Task: estimate the PBEsol on HSE06 geometries result for the (H_i + Ga_Mg) complex in magnesium monoxide in Fm-3m, #225 (charge +1, spin 1/2, about C4v symmetry, nucleus: Mg with 6 O at 1.93 to 2.12 Å, 2.97 Å from the atom with the most spin) (remark: this charge is never the stable one; the isotropic part lacks core polarization).
Answer: isotropic HFCC of magnesium-25 -9.17 MHz and anisotropic ²⁵Mg hyperfine coupling constant b (A∥ = a + 2b) -0.63 MHz

Task: estimate the HSE06 hybrid DFT result for an O atom (bonded to 4 Hf at 2.08 to 2.20 Å; 2.7 Å from the defect's centre; 5.2 Å into the monoclinic HfO2 from the interface) at an O vacancy (charge -2; 5.9 Å into the monoclinic HfO2 from the interface) in a stack of m-HfO2(001) on a-SiO2 (remark: one small model of the interface).
Answer: ground-state IAO charge of O -0.71 e

Q: What does ωB97M-V/SMD//B3LYP-D4 give for the aqueous oxidation of the Ge-Ge bond of Ge(OGeH3)3-GeH3 (a cluster model of germanium under its native oxide) by H2O2 (3 additional explicit water molecules, 1 M etchant, stepwise oxidation) (remark: this method missed its lab check; ωB97M-V's barriers for Ge and SiGe are far above those from measured etch rates)?
A: The ΔG‡ component at 25 °C from the electronic energy in vacuum is -15.6 kJ mol⁻¹, the implicit-solvent correction to the activation free energy at 25 °C is 67.9 kJ mol⁻¹, the ΔZPE‡ at 25 °C is 5.5 kJ mol⁻¹, the thermal contribution to the activation enthalpy (excluding zero-point energy) at 25 °C is -5.4 kJ mol⁻¹ and the entropy term (-TΔS) of the free energy barrier at 25 °C is 69.4 kJ mol⁻¹.

Q: What does r2SCAN ΔSCF on r2SCAN+rVV10 geometries give for an O atom (in C4H10AlO; bonded to C and Al) of the adsorbed product of the step O-H* + AlMe2(OiPr) → O-AlMe(OiPr)* + CH4 on (2×1)-reconstructed Ge(100) surface with one Ge–OH and one Ge–H per dimer, all Ge–OH on the same side of the row (0.78 nm⁻² coverage) (remark: its lab check passed, but had no case like this; the product may have lower forms)?
A: The O 1s core ionization energy (relative to the vacuum level of the surface with no adsorbate, calibrated using one experimental peak) is 535.06 eV.